DFT results

compound, space group, system, functional, remark, result
monoclinic ordered WS1.5Te0.5, C2/m, "2D sheet, layer count 1", HISS, doubtful, ionization energy 6.4 eV
tetragonal BaSr2CaSb2O, I4mm, -, PBEsol, -, transverse speed of sound in a polycrystal 2.220 km/s; elastic Debye temperature 235.5 K
CaPdAs2, Cmcm, -, PET-OMat-S (machine-learned potential), -, bulk modulus 79 GPa
rhombohedral ScHf2Rh4Zn(10-10) surface, R-3m, film 6.4 angstroms in thickness, PBEsol, -, surface energy 2.1 J/m²